DFT results

At the r²SCAN-D4//PBE0-D3(BJ) level, the gas-phase reaction TiF2(OH)2 → TiF(OH)2 + F shows a ΔH_diss(298 K) of the bond of 585.1 kJ mol⁻¹.
At the RPBE//r²SCAN+rVV10 level, the reaction O-SiMe2(NMe2)* + H → O-SiMe(NMe2)* + CH4 (ligand's removal by a hydrogen atom; following O-H* + SiMe2(NMe2)2 → O-SiMe2(NMe2)* + HNMe2; the grafted Si is bonded to one O of the surface) on silanol-terminated SiO2(101) in the α-cristobalite structure, α_OH = 4.9 OH/nm² (single silanols only) (surface supercell of 1.63 nm²) (remark: not checked against measurements) shows an activation barrier from the adsorbed state of 1.00 eV, an apparent barrier referenced to separated reactants of 1.05 eV, a reverse barrier from the adsorbed products of 1.87 eV and an effective energy barrier including the desorption step (largest climb from any state to any later state) of 1.05 eV.